crystal & space group & case & functional & remark & result \\
\hline
tetragonal La$_2$RhPt$_3$Pb$_4$ & P$\bar{4}$m2, tetragonal & - & DFT (PBEsol) & doubtful & density of electronic states g(E) within roughly 0.2 eV on either side of the Fermi level 0.680 states/eV per atom \\
Cd3Sn2Se2Te3 & C2/m & -1.5% biaxial strain in the (001) plane & WC & - & density of electronic states g(E) within roughly 0.2 eV on either side of the Fermi level 0.135 states/eV per atom \\
AlB2-type TiB2 & P6/mmm & +1.2% uniaxial strain along [11-20] & HSE06 hybrid DFT & - & density of electronic states g(E) within roughly 0.2 eV on either side of the Fermi level 0.099 states/eV per atom; strain-induced change in total energy 2.554 meV atom⁻¹; σ$_{uniaxial}$ (tensile > 0) 8.042 GPa \\
ScCoC2 & P4/nmm & - & DFT (PBEsol) & - & density of electronic states g(E) within roughly 0.2 eV on either side of the Fermi level 0.174 states/eV per atom \\
rhombohedral Ir$_3$Zn$_4$ & R$\bar{3}$m, rhombohedral & - & WC & - & density of electronic states g(E) within roughly 0.2 eV on either side of the Fermi level 0.672 states/eV per atom \\
orthorhombic Ta$_2$RuPt & Cmmm, orthorhombic & uniaxial [001] strain of -1.6% & DFT (PBEsol) & - & density of electronic states g(E) within roughly 0.2 eV on either side of the Fermi level 0.645 states/eV per atom; strain-induced change in total energy 2.132 meV atom⁻¹; σ$_{uniaxial}$ (tensile > 0) -1.480 GPa \\
orthorhombic Mo$_3$Ru$_4$Co & Cmm2, orthorhombic & - & rVV10 & - & density of electronic states g(E) within roughly 0.2 eV on either side of the Fermi level 1.018 states/eV per atom \\
monoclinic CoIr$_2$Ge$_4$ & C2/m, monoclinic & - & r2SCAN meta-GGA & - & density of electronic states g(E) within roughly 0.2 eV on either side of the Fermi level 0.315 states/eV per atom; spin polarization near E$_F$ -12.03 %; maximum atom-resolved spin moment 0.726 μB \\